formula	case	theory	remark	result
manganese substituted for silicon at the (101) twin boundary in C54-structured TiSi2	Γ = 1/0.80 atoms/nm², orthorhombic axes labelled so that a < b < c	RPBE	not checked against measurements	Rice-Wang ΔW_sep per solute, no solute migration to a better surface site after cleavage (< 0 embrittling) -0.47 eV
W substituting for Sc at the coincidence interface of Al3Sc(111) with N-terminated TiN(111)	0.87 nm² of interface per solute atom, surface cell ratio 1:4, relative rotation 0°, residual TiN strain -3.4% / -3.4%	r2SCAN	this method missed its lab check; an idealized interface, with no sites tried inside the TiN; the conductor would break within itself first	ΔW_sep per solute atom (Rice-Wang), solute on the Al3Sc fracture surface, negative for embrittlement -0.81 eV; change in ideal work of separation per unit area on solute segregation, solute remaining on the Al3Sc surface -0.15 J m⁻²
phosphorus segregated at the Ir(111)∥TiN(001) coincidence interface	1.02 nm² of interface per solute atom, surface cell ratio 16:11, relative rotation 4.3°, residual TiN strain 3.6% / 0.3%	RPBE	the same calculation in r2SCAN missed its lab check; an idealized interface, with no sites tried inside the TiN	ΔW_sep per solute atom (Rice-Wang), solute on the TiN fracture surface, negative for embrittlement 0.11 eV
Al substituting for Mo at the coincidence interface of tetragonal MoSi2(110) with Ta-terminated WC-type TaN(0001)	one solute atom per 0.71 nm², matched at 4:9 surface cells, rotated by 0.1°, TaN strained by 2.8% and 2.5%	RPBE	the same calculation in r2SCAN missed its lab check; an idealized interface, with no sites tried inside the TaN; the conductor would break within itself first	ΔW_sep per solute atom (Rice-Wang), solute on the MoSi2 fracture surface, negative for embrittlement -0.97 eV
bcc W symmetric tilt Σ9 (114)/[1-10] GB with N solute	one impurity atom per 0.85 nm²	PBEsol	only its sign in r2SCAN was checked against measurements	solute-induced change in the work of separation per solute atom in the Rice-Wang model, lowest-energy site on either fracture surface (negative = embrittling) -1.24 eV
Mo substituting for Al at the (211) twin boundary in θ-CuAl2	one solute atom per 0.74 nm²	RPBE	not checked against measurements	Rice-Wang ΔW_sep per solute, no solute migration to a better surface site after cleavage (< 0 embrittling) 1.54 eV
Sc at the Σ19 (116)[1-10] symmetric tilt grain boundary in bcc Mo	one solute atom per 0.61 nm²	RPBE	only its sign in r2SCAN was checked against measurements	solute-induced change in the work of separation per solute atom in the Rice-Wang model, lowest-energy site on either fracture surface (negative = embrittling) -0.33 eV
C at the Cu(111)/β-Si3N4(0001) coincidence interface	0.50 nm² of interface per solute atom, surface cell ratio 9:1, relative rotation 0°, residual Si3N4 strain -0.3% / -0.3%	RPBE	the same calculation in r2SCAN missed its lab check; an idealized interface, with no sites tried inside the Si3N4; the fracture surfaces are metastable; the conductor would break within itself first; holds only for this coverage, as the guest rebuilds the face; includes a transfer of charge that parted faces wouldn't have	ΔW_sep per solute atom (Rice-Wang), solute on the Si3N4 fracture surface, negative for embrittlement -1.17 eV
Cu(111)/Si-terminated 3C-SiC(111) coincidence interface containing V	0.72 nm² of interface per solute atom, surface cell ratio 13:9, relative rotation 13.9°, residual SiC strain -1.4% / -1.4%	r2SCAN	this method missed its lab check; an idealized interface, with no sites tried inside the SiC; the conductor would break within itself first	change in ideal work of separation per segregant atom, Rice-Wang thermodynamic model, segregant on the Cu fracture surface (negative if embrittling) 0.89 eV; change in work of separation per area for cleavage that leaves the solute on copper 0.20 J m⁻²
CoSi2(111)/wurtzite AlN(000-1) coincidence interface with Si and N terminations respectively, C on a Si site	1.10 nm² of interface per solute atom, surface cell ratio 9:13, relative rotation 13.9°, residual AlN strain 0.7% / 0.7%	PBEsol	the same calculation in r2SCAN missed its lab check; an idealized interface, with no sites tried inside the AlN; may depend strongly on the coverage; the conductor would break within itself first	ΔW_sep per solute atom (Rice-Wang), solute on the CoSi2 fracture surface, negative for embrittlement -0.10 eV
Pd at the (11-22)[1-100] symmetric tilt grain boundary of hcp Ru	one impurity atom per 0.95 nm²	PBEsol	only its sign in r2SCAN was checked against measurements	solute-induced change in the work of separation per solute atom in the Rice-Wang model, lowest-energy site on either fracture surface (negative = embrittling) -0.99 eV
Cu at the coincidence interface of Rh(111) with two sheets of graphene	one solute atom per 0.81 nm², matched at 13:16 surface cells, rotated by 13.9°, graphene strained by -1.6% and -1.6%	r²SCAN+rVV10	the same calculation in r2SCAN missed its lab check; an idealized interface, with no sites tried inside the graphene; the host has moments that may be an artifact	change in ideal work of separation per segregant atom, Rice-Wang thermodynamic model, segregant on the Rh fracture surface (negative if embrittling) 0.00 eV; change in work of separation per area for cleavage that leaves the solute on rhodium 0.00 J m⁻²
Mg at the coincidence interface of Mo(110) with bcc Ta(110)	one solute atom per 0.63 nm², matched at 9:8 surface cells, rotated by 19.5°, Ta strained by 1.1% and 1.1%	PBEsol	the same calculation in r2SCAN missed its lab check; an idealized interface, with no sites tried inside the Ta; an atom of the conductor has entered the other material	change in ideal work of separation per segregant atom, Rice-Wang thermodynamic model, segregant on the Ta fracture surface (negative if embrittling) -1.32 eV
Ni at the fcc Cu Σ17(410)[001] symmetric tilt grain boundary	one impurity atom per 0.79 nm²	RPBE	only its sign in r2SCAN was checked against measurements	solute-induced change in the work of separation per solute atom in the Rice-Wang model, lowest-energy site on either fracture surface (negative = embrittling) -0.01 eV
Ag at the Ru(0001)/Ta-terminated WC-type TaN(0001) coincidence interface	1.01 nm² of interface per solute atom, surface cell ratio 16:13, relative rotation 13.9°, residual TaN strain 2.2% / 2.2%	RPBE	the same calculation in r2SCAN missed its lab check; an idealized interface, with no sites tried inside the TaN; the conductor would break within itself first	ΔW_sep per solute atom (Rice-Wang), solute on the TaN fracture surface, negative for embrittlement -2.03 eV
Cl substituted on the Ni sublattice at the Si-terminated NiSi2(111) ‖ Ta-terminated WC-type TaN(0001) coincidence interface	0.88 nm² of interface per solute atom, surface cell ratio 7:12, relative rotation 10.9°, residual TaN strain -1% / -1%	RPBE	the same calculation in r2SCAN missed its lab check; an idealized interface, with no sites tried inside the TaN; the conductor would break within itself first	ΔW_sep per solute atom (Rice-Wang), solute on the NiSi2 fracture surface, negative for embrittlement -2.58 eV
Co at the coincidence-site interface formed by Ir(111) and wurtzite-type AlN(000-1) with N termination	0.77 nm² of interface per solute atom, surface cell ratio 4:3, relative rotation 30°, residual AlN strain 1% / 1%	r2SCAN	this method missed its lab check; an idealized interface, with no sites tried inside the AlN; the fracture surfaces are metastable	change in ideal work of separation per segregant atom, Rice-Wang thermodynamic model, segregant on the Ir fracture surface (negative if embrittling) -1.54 eV; change in work of separation per area for cleavage that leaves the solute on iridium -0.32 J m⁻²
titanium at the Σ19 (331)[1-10] symmetric tilt grain boundary in face-centered cubic aluminum	one impurity atom per 0.87 nm²	PBEsol	only its sign in r2SCAN was checked against measurements; may depend on the cell's size	solute-induced change in the work of separation per solute atom in the Rice-Wang model, lowest-energy site on either fracture surface (negative = embrittling) 0.01 eV
S substituting for Mo at the coincidence interface of tetragonal MoSi2(110) with Ru(0001)	one solute atom per 1.24 nm², matched at 7:19 surface cells, rotated by 4.2°, Ru strained by 1.6% and 1.3%	RPBE	the same calculation in r2SCAN missed its lab check; an idealized interface, with no sites tried inside the Ru; the conductor would break within itself first	ΔW_sep per solute atom (Rice-Wang), solute on the MoSi2 fracture surface, negative for embrittlement -3.16 eV
NiAl (CsCl prototype), Σ3 (111)[1-10] symmetric tilt GB, O interstitial	one impurity atom per 0.57 nm²	r2SCAN	not checked against measurements; the fracture surfaces are metastable	Rice-Wang ΔW_sep per solute, no solute migration to a better surface site after cleavage (< 0 embrittling) -1.14 eV; change in the Griffith work of interfacial separation due to the solute (solute left at the site where cleavage finds it) -0.32 J m⁻²; EFS^seg (interstitial site in bulk NiAl, solute unmoved by the cleavage, negative = binding) -2.55 eV
Ru at the coherent interface of Cu(111) with two sheets of h-BN	one solute atom per 0.66 nm², matched at 1:1 surface cells, rotated by 0°, BN strained by 0.7% and 0.7%	rev-vdW-DF2	the same calculation in r2SCAN missed its lab check; an idealized interface, with no sites tried inside the BN; includes a transfer of charge that parted faces wouldn't have	ΔW_sep per solute atom (Rice-Wang), solute on the BN fracture surface, negative for embrittlement 4.70 eV
Mo(110)/double-layer graphene coincidence interface containing Al	1 solute per 1.12 nm², 16:22 surface-cell coincidence, twist 6.2°, graphene strain -0.1% and -2.6%	r²SCAN+rVV10	the same calculation in r2SCAN missed its lab check; an idealized interface, with no sites tried inside the graphene	change in ideal work of separation per segregant atom, Rice-Wang thermodynamic model, segregant on the Mo fracture surface (negative if embrittling) -0.27 eV; change in work of separation per area for cleavage that leaves the solute on molybdenum -0.04 J m⁻²
interfacial In in the Mo(110)/Ti-TiN(111) coincidence interface (Ti-terminated TiN)	0.98 nm² of interface per solute atom, surface cell ratio 14:13, relative rotation 0.8°, residual TiN strain 0.2% / -2.7%	r2SCAN	this method missed its lab check; an idealized interface, with no sites tried inside the TiN	change in ideal work of separation per segregant atom, Rice-Wang thermodynamic model, segregant on the Mo fracture surface (negative if embrittling) -1.57 eV; change in work of separation per area for cleavage that leaves the solute on molybdenum -0.26 J m⁻²
Al3Sc(111)/SiO2(0001) coincidence interface (α-quartz, O-terminated), Ni on Al site	0.87 nm² of interface per solute atom, surface cell ratio 3:4, relative rotation 30°, residual SiO2 strain 1.7% / 1.7%	PBEsol	the same calculation in r2SCAN missed its lab check; an idealized interface, with no sites tried inside the SiO2; the partner has distorted; a lower structure may exist; the conductor would break within itself first; the fracture surfaces are metastable; the bare oxygen-rich face may have a lower form	ΔW_sep per solute atom (Rice-Wang), solute on the Al3Sc fracture surface, negative for embrittlement 1.07 eV